DFT results

[DD-RSH-CAM] 3R-MoS2 [R3m], Re_Mo defect: nearest-neighbour Re–S distance, charge state 0 = 2.35 angstrom, Re dopant offset from the lattice site at q = 0 = 0.09 angstrom